Simulation summary

Compound; Space group; Case; Method; Result
Ru11Ir; Pmm2; -; GGA-PBE; DOS within ~0.4 eV of EF 0.846 states/eV per atom
hexagonal Ta₂V₃Si; P6₃/mmc, No. 194; +1.5% biaxial strain in the (0001) plane; r²SCAN; atomic volume 15 Å³/atom
Sr3MgPtO6; R-3c; -; MACE-MPA-0 (machine-learned potential); formation energy -2.4 eV per atom
tetragonal WNi; P4/mmm, No. 123; -2.4% biaxial strain in the (001) plane; GGA-PBEsol; "average vF 3.969 10⁵ m/s; E_strained − E_unstrained 18.31 meV/atom; average in-plane stress (tensile positive) -9.057 GPa"
trigonal InGa₂BN₄; P3m1, No. 156; -; LAK; calculated direct band gap 1.315 eV
orthorhombic Ta₂NbW₃; Cmmm, No. 65; +2% biaxial strain in the (001) plane; GGA-PBE; DOS within ~0.2 eV of EF 0.719 states/eV per atom
Mo2N; I41/amd; +1.5% uniaxial strain along [100], other dimensions held; GGA-PBEsol; "mean nearest-neighbour (NN) spacing 2.070 Å; minimum first-shell distance around N 2.067 Å; longest N–neighbour distance in the first coordination sphere 2.137 Å"
B2 ZrRu; Pm-3m; at 20 GPa; RPBE; "DOS within ~0.2 eV of EF 0.293 states/eV per atom; average vF 6.781 10⁵ m/s"